DFT results

Task: estimate the DFT-r2SCAN result for SrCa3Zn4 in P4/mmm.
Answer: enthalpy of formation -0.20 eV per atom

Q: What does DFT-r2SCAN give for V6NiPt in Pm-3?
A: The enthalpy of formation is -0.32 eV per atom.

Task: estimate the DFT-r2SCAN result for tetragonal Pt4Pd8Y in I4/mmm.
Answer: enthalpy of formation -0.29 eV per atom

Task: estimate the DFT-r2SCAN result for EuZr(AsO4)2 in C2/m.
Answer: enthalpy of formation -2.34 eV per atom

Q: What does DFT-r2SCAN give for BaSrInSbO6 in F-43m?
A: The enthalpy of formation is -2.39 eV per atom.

Task: estimate the r2SCAN+rVV10 result for YbBi2O4 in P21/m.
Answer: enthalpy of formation -1.94 eV per atom

Q: What does r2SCAN+rVV10 give for triclinic C9H11ClFNPd in P-1?
A: The enthalpy of formation is -0.18 eV per atom.

Q: What does r2SCAN+rVV10 give for rhombohedral CdSrTl2Cl6 in R-3?
A: The enthalpy of formation is -1.76 eV per atom.

Q: What does r2SCAN+rVV10 give for monoclinic Hg3Cs2Br8 in Cm?
A: The enthalpy of formation is -1.01 eV per atom.

Task: estimate the r2SCAN+rVV10 result for tetragonal TaSiSe in P4/nmm.
Answer: enthalpy of formation -0.64 eV per atom

Q: What does DFT-r2SCAN give for tetragonal Hf3Mg5 in P4/mmm?
A: The enthalpy of formation is 0.02 eV per atom.

Task: estimate the DFT-r2SCAN result for cubic SnNi7 in Fm-3m.
Answer: enthalpy of formation 0.01 eV per atom